When CH2CH* → CH2* + CH* on the Si-terminated HfSi(210) surface (b < c < a) is calculated with rev-vdW-DF2 (remark: this method missed its lab check), the activation energy (Ea) relative to the adsorbed reactant state is 1.63 eV.
We ran optB88-vdW//rev-vdW-DF2 on Cp abstraction from adsorbed AlCpCl2, giving adsorbed AlCl2 and adsorbed Cp, on Al/Ru-terminated RuAl(110) (remark: the same calculation in rev-vdW-DF2 missed its lab check; an adsorbate's ring lies on the surface, and has nearly left its metal) and found that its activation energy (Ea) relative to the adsorbed reactant state is 0.48 eV.